{"compound": "Ni2Hf0.25Ta0.75Al", "space_group": "Fm-3m", "system": "random alloy", "method": "r2SCAN", "mixing enthalpy [meV atom⁻¹]": -3.9, "mixing enthalpy interaction parameter [eV per shared site]": -0.084, "mass per unit volume [g/cm3]": 10.17, "departure of the cell volume from Vegard's law (positive if larger) [%]": 0.1}
{"compound": "Pb0.233La0.767S", "space_group": "Fm-3m", "system": "random alloy", "method": "r²SCAN+rVV10", "mixing enthalpy [meV atom⁻¹]": 54.0, "mixing enthalpy interaction parameter [eV per shared site]": 0.604, "mass per unit volume [g/cm3]": 6.05, "departure of the cell volume from Vegard's law (positive if larger) [%]": 0.7}
{"compound": "Sc0.233Y0.767Ge", "space_group": "Cmcm", "system": "random alloy", "method": "r2SCAN", "mixing enthalpy [meV atom⁻¹]": 17.3, "mixing enthalpy interaction parameter [eV per shared site]": 0.194, "mass per unit volume [g/cm3]": 5.73, "departure of the cell volume from Vegard's law (positive if larger) [%]": 0.4}
{"compound": "Ti0.875V0.125O2", "space_group": "Pbca", "system": "random alloy", "method": "r2SCAN", "mixing enthalpy [meV atom⁻¹]": 5.3, "mixing enthalpy interaction parameter [eV per shared site]": 0.146, "net spin magnetic moment per atom [Bohr magnetons per atom]": 0.04, "mass per unit volume [g/cm3]": 4.16, "departure of the cell volume from Vegard's law (positive if larger) [%]": 0.1}
{"compound": "Mo0.738Cr0.262Si2", "space_group": "P6222", "system": "random alloy", "method": "r2SCAN", "mixing enthalpy [meV atom⁻¹]": 16.3, "mixing enthalpy interaction parameter [eV per shared site]": 0.253, "mass per unit volume [g/cm3]": 6.04, "departure of the cell volume from Vegard's law (positive if larger) [%]": 0.5}
{"compound": "Zn0.5Mg0.5GeO3", "space_group": "R-3", "system": "random alloy", "method": "r2SCAN", "mixing enthalpy [meV atom⁻¹]": -0.9, "mixing enthalpy interaction parameter [eV per shared site]": -0.017, "mass per unit volume [g/cm3]": 5.62, "departure of the cell volume from Vegard's law (positive if larger) [%]": 0.0}
{"compound": "Zn0.857Pb0.143Se", "space_group": "F-43m", "system": "random alloy", "method": "r2SCAN", "remark": "The cell didn't keep the structure that is given, since its atoms moved up to 1.3 Å from their sites, so its values are those of a distorted form", "mixing enthalpy [meV atom⁻¹]": 39.2, "mixing enthalpy interaction parameter [eV per shared site]": 0.640, "mass per unit volume [g/cm3]": 5.62, "departure of the cell volume from Vegard's law (positive if larger) [%]": -1.9}
{"compound": "CuB(S0.75Se0.25)2", "space_group": "I-42d", "system": "random alloy", "method": "r2SCAN", "mixing enthalpy [meV atom⁻¹]": 10.1, "mixing enthalpy interaction parameter [eV per shared site]": 0.108, "mass per unit volume [g/cm3]": 4.56, "departure of the cell volume from Vegard's law (positive if larger) [%]": 0.0}
{"compound": "Cu2ZnSn0.25Ge0.75S4", "space_group": "I-4", "system": "random alloy", "method": "r2SCAN", "mixing enthalpy [meV atom⁻¹]": 2.2, "mixing enthalpy interaction parameter [eV per shared site]": 0.094, "mass per unit volume [g/cm3]": 4.46, "departure of the cell volume from Vegard's law (positive if larger) [%]": 0.0}
{"compound": "LaTi0.75Sc0.25O3", "space_group": "Pnma", "system": "random alloy", "method": "r²SCAN+U", "mixing enthalpy [meV atom⁻¹]": 2.6, "mixing enthalpy interaction parameter [eV per shared site]": 0.070, "net spin magnetic moment per atom [Bohr magnetons per atom]": 0.00, "mass per unit volume [g/cm3]": 6.08, "departure of the cell volume from Vegard's law (positive if larger) [%]": 0.0}
{"compound": "Mn0.5Fe0.5CoP", "space_group": "Pnma", "system": "random alloy", "method": "r2SCAN", "mixing enthalpy [meV atom⁻¹]": 1.7, "mixing enthalpy interaction parameter [eV per shared site]": 0.020, "net spin magnetic moment per atom [Bohr magnetons per atom]": 0.90, "mass per unit volume [g/cm3]": 7.27, "departure of the cell volume from Vegard's law (positive if larger) [%]": 0.4}
{"compound": "Al0.5Zr0.5B2", "space_group": "P6/mmm", "system": "random alloy", "method": "r2SCAN", "mixing enthalpy [meV atom⁻¹]": 79.8, "mixing enthalpy interaction parameter [eV per shared site]": 0.957, "mass per unit volume [g/cm3]": 4.70, "departure of the cell volume from Vegard's law (positive if larger) [%]": 1.8}
{"compound": "AlGaN (Al fraction 0.883)", "space_group": "P63mc", "system": "random alloy", "method": "r2SCAN", "mixing enthalpy [meV atom⁻¹]": 1.8, "mixing enthalpy interaction parameter [eV per shared site]": 0.035, "mass per unit volume [g/cm3]": 3.63, "departure of the cell volume from Vegard's law (positive if larger) [%]": 0.0}
{"compound": "LaTi0.25Pd0.75O3", "space_group": "Pnma", "system": "random alloy", "method": "r²SCAN+U", "mixing enthalpy [meV atom⁻¹]": -56.4, "mixing enthalpy interaction parameter [eV per shared site]": -1.503, "net spin magnetic moment per atom [Bohr magnetons per atom]": 0.00, "mass per unit volume [g/cm3]": 7.08, "departure of the cell volume from Vegard's law (positive if larger) [%]": 1.2}
{"compound": "Ta2V0.5Mg0.5O6", "space_group": "P42/mnm", "system": "random alloy", "method": "r²SCAN+U", "mixing enthalpy [meV atom⁻¹]": 0.1, "mixing enthalpy interaction parameter [eV per shared site]": 0.003, "net spin magnetic moment per atom [Bohr magnetons per atom]": 0.00, "mass per unit volume [g/cm3]": 7.95, "departure of the cell volume from Vegard's law (positive if larger) [%]": 0.0}
{"compound": "YNb0.25Ta0.75O4", "space_group": "C2/c", "system": "random alloy", "method": "r2SCAN", "mixing enthalpy [meV atom⁻¹]": 0.2, "mixing enthalpy interaction parameter [eV per shared site]": 0.007, "mass per unit volume [g/cm3]": 7.03, "departure of the cell volume from Vegard's law (positive if larger) [%]": 0.0}